DFT results

Crystal; Symmetry; Method; Remark; Result
infinite-layer LaNiO2; -; r2SCAN; doubtful; "elastic tensor component C44 47.76 GPa; largest local spin magnetic moment μ_spin 0.932 μ_B; Poisson's ratio (Voigt–Reuss–Hill average) 0.299; polycrystalline longitudinal sound velocity 5.951 km s⁻¹; shear sound speed (polycrystalline) 3.189 km s⁻¹; elastic Debye temperature θ_D 449.5 K"
FeCoAl; P3m1; PET-OMat-S (machine-learned potential); -; "elastic tensor component C44 88.81 GPa; Poisson's ratio (Voigt–Reuss–Hill average) 0.261; polycrystalline longitudinal sound velocity 6.715 km s⁻¹; shear sound speed (polycrystalline) 3.819 km s⁻¹; elastic Debye temperature θ_D 559.7 K"